{"compound": "As + Se system (two neutral atoms in free space)", "system": "b = 0 trajectory on the lowest electronic state found, as a function of relative translational energy", "method": "scalar-relativistic CCSD(T)", "remark": "not checked against measurements", "closest-approach distance at 1 eV [Å]": 1.715, "closest-approach distance at 3 eV [Å]": 1.653, "closest-approach distance at 10 eV [Å]": 1.514, "closest-approach distance at 30 eV [Å]": 1.316, "closest-approach distance at 100 eV [Å]": 1.049, "closest-approach distance at 300 eV [Å]": 0.816}
{"compound": "CNH* ⟶ CN* + H* at the Ni-terminated (100) facet of δ-phase Ni2Si (lattice constants b < a < c)", "method": "rev-vdW-DF2", "N-H separation at the saddle point for the dissociating bond [Å]": 1.41, "absolute value of the transition-state imaginary frequency, frozen slab [cm^-1]": 1154, "net atomic Bader charges summed over the adsorbate in the transition state [e]": -0.48, "zero-point energy correction to the forward activation energy [eV]": -0.16}